HISS gives Tl2MnSnCl6 (11-20) (space group R-3) (11.1 Å film) (remark: not the ground state) a net magnetization of 0.50 μ_B/atom.